## orthorhombic MnTe [Cmc2₁], +1.6% uniaxial strain along [100]
HSE06 results
net moment: 0.00 μB/atom